Simulation summary

Calculations on AlCl₂(a) → AlCl(a) + Cl(a) on the Mo(321) facet with harmonic transition-state theory on RPBE//rev-vdW-DF2 yield a log10 of the forward rate constant in s⁻¹ at 200 °C of 11.7, a log10 of the forward rate constant in s⁻¹ at 300 °C of 11.9, a log10 of the forward rate constant in s⁻¹ at 400 °C of 12.0 and a log10 of the reverse rate constant in s⁻¹ at 300 °C, per site at unit coverages of 4.4.
Calculations on CH₃CH₂CH₂CH₂(a) → CH₃CH₂CH₂CH(a) + H(a) on the Rh(211) facet with harmonic transition-state theory on optB88-vdW//rev-vdW-DF2 (remark: the same calculation in rev-vdW-DF2 missed its lab check on barriers) yield a log10 of the forward rate constant in s⁻¹ at 200 °C of 10.4, a log10 of the forward rate constant in s⁻¹ at 300 °C of 10.9, a log10 of the forward rate constant in s⁻¹ at 400 °C of 11.3 and a log10 of the reverse rate constant in s⁻¹ at 300 °C, per site at unit coverages of 8.3.
With harmonic transition-state theory on r²SCAN+rVV10//rev-vdW-DF2, we obtain for the elementary step CH₃C(C)CHC(CH₃)CH₂O* + O* → CH₃C(C)CHC(CH₃)CHO* + OH* on Ru(101̄1) (remark: the same calculation in rev-vdW-DF2 missed its lab check on barriers) a lg(k_f/s⁻¹) at 200 °C, site-normalised, unit coverages of -2.4, a lg(k_f/s⁻¹) at 300 °C, site-normalised, unit coverages of 0.4, a lg(k_f/s⁻¹) at 400 °C, site-normalised, unit coverages of 2.4 and a log10 of the reverse rate constant in s⁻¹ at 300 °C, per site at unit coverages of -3.0.
With harmonic transition-state theory on rev-vdW-DF2, we obtain for N,N'-dimethylacetamidinate transfer from adsorbed Al(N(CH₃)₂)(Me-amd) to the Al/Ni-terminated NiAl(110) surface leaving adsorbed Al(N(CH₃)₂) (Me-amd: N,N'-dimethylacetamidinate) (remark: this method missed its lab check on barriers; the saddle has no imaginary mode on a rigid slab; DFT didn't follow the whole path) a log10 of the forward rate constant in s⁻¹ at 200 °C of 0.9, a log10 of the forward rate constant in s⁻¹ at 300 °C of 2.7, a log10 of the forward rate constant in s⁻¹ at 400 °C of 4.0 and a log10 of the reverse rate constant in s⁻¹ at 300 °C, per site at unit coverages of 10.6.
Calculations on the reaction Zn(C2H5)2* + IrCl(CO)3* → Zn(C2H5)2Cl* + Ir(CO)3* on Ir(111) with harmonic transition-state theory on r²SCAN+rVV10//rev-vdW-DF2 (remark: the same calculation in rev-vdW-DF2 missed its lab check on barriers; a reactant or product has no intact minimum; further bonds break past the saddle) yield a lg(k_f/s⁻¹) at 200 °C, site-normalised, unit coverages of 12.0, a lg(k_f/s⁻¹) at 300 °C, site-normalised, unit coverages of 12.1 and a lg(k_f/s⁻¹) at 400 °C, site-normalised, unit coverages of 12.2.
Calculations on C2(ads) → 2 C(ads) on Al₃Ti(110) (Al termination) with harmonic transition-state theory on rev-vdW-DF2 (remark: this method missed its lab check on barriers; the saddle has no imaginary mode on a rigid slab) yield a log10 of the forward rate constant in s⁻¹ at 200 °C of -1.6, a log10 of the forward rate constant in s⁻¹ at 300 °C of 0.8, a log10 of the forward rate constant in s⁻¹ at 400 °C of 2.6 and a log10 of the reverse rate constant in s⁻¹ at 300 °C, per site at unit coverages of 7.1.
Calculations on the reaction cyclo[C(CH2CH3)(SiH)CHCHCHCH]* → (EtCp)* + SiH* on Ru/Si-terminated CsCl-type RuSi(110) with harmonic transition-state theory on rev-vdW-DF2 (remark: this method missed its lab check on barriers) yield a log10 of the forward rate constant in s⁻¹ at 200 °C of 6.5, a log10 of the forward rate constant in s⁻¹ at 300 °C of 7.8, a log10 of the forward rate constant in s⁻¹ at 400 °C of 8.7 and a log10 of the reverse rate constant in s⁻¹ at 300 °C, per site at unit coverages of 9.2.
With harmonic transition-state theory on rev-vdW-DF2, we obtain for the reaction CH2CNCH2* → CH2N* + CH2C* on Al-terminated θ-CuAl2(001) (remark: this method missed its lab check on barriers; the surface itself rearranges; the barrier may be too low, as DFT didn't follow the whole path) a log10 of the forward rate constant in s⁻¹ at 200 °C of 1.5, a log10 of the forward rate constant in s⁻¹ at 300 °C of 3.8 and a log10 of the forward rate constant in s⁻¹ at 400 °C of 5.5.